γ-TiAl, under an applied pressure of 2 GPa by PET-OMAD-S (machine-learned potential) (remark: without LO-TO splitting) → highest phonon wavenumber at q = 0 (without LO–TO splitting) 316 cm^-1